We ran ωB97M-V/SMD//B3LYP-D4 with no outer waters on Mn(C₂H₄NO₂)(H₂O)₄⁺ (aq) (octahedral, sextet, ligand bound by 1 amine N and 1 carboxyl O; ligand, in any protonation state: glycinate) and found that its Wiberg bond order between manganese and the coordinated carboxyl oxygen is 0.20, its Mn–ligand Wiberg bond order (amine N donor) is 0.18, its minimum Mn–water Wiberg bond order is 0.14 and its largest Mn–O(water) Wiberg bond index is 0.15.